Within r²SCAN, Y6C3TeS2 (space group C2/m) is found to have a DOS at the Fermi level of 0.016 per eV per atom.
Within r²SCAN, CoNi3Si2 (space group No. 72) is found to have a DOS at the Fermi level of 0.49 per eV per atom.
Y2Pt4Zn3 (space group Cmce) was studied in r²SCAN, where its DOS at the Fermi level equals 0.33 per eV per atom.
Sc3TiC2S2 (space group No. 156) was studied in r²SCAN, where its DOS at the Fermi level equals 0.31 per eV per atom.
Within r²SCAN, TiVCo (space group Amm2) is found to have a DOS at the Fermi level of 0.79 per eV per atom.
Within r2SCAN+rVV10, PuIBr (space group No. 12) is found to have a DOS at the Fermi level of 0.61 per eV per atom.
HfRu6Ga5 (space group Cmmm) was studied in r²SCAN, where its DOS at the Fermi level equals 0.78 per eV per atom.
Within r2SCAN+U, Sr6Ca2Co3Fe5O24 (space group No. 3) is found to have a DOS at the Fermi level of 0.094 per eV per atom.
Pd2PtCu (space group No. 65) was studied in r²SCAN, where its DOS at the Fermi level equals 0.97 per eV per atom.
Within r²SCAN, CuAg8Zn2 (space group No. 12) is found to have a DOS at the Fermi level of 0.27 per eV per atom.
Within r²SCAN, Cr3NiAs4 (space group P2/m) is found to have a DOS at the Fermi level of 0.26 per eV per atom.
Within r²SCAN, Au4Ge2Bi3 (space group No. 2) is found to have a DOS at the Fermi level of 0.38 per eV per atom.